Simulation summary

[HSE06@PBE] BaLa2HfO6, (001) film, about 9 Å thick (on the ordered crystal's own axes), with Bi for the outermost La: electron affinity = 2.14 eV
[SCAN] SiO2 (Pna21), (010)-oriented surface, 14.2 Å film: electron affinity = 4.29 eV; vs lab value: SiO2 (phase not stated): electron affinity = 0.9 eV
[PBE+D2] MgZnSe2 (R3m), (11-20) surface, 8.2 Å film: calculated band gap = 2.32 eV
[PET-OMat-S (machine-learned potential)] WAg4O4 (I4/mmm): volume = 14.7 Å³ per atom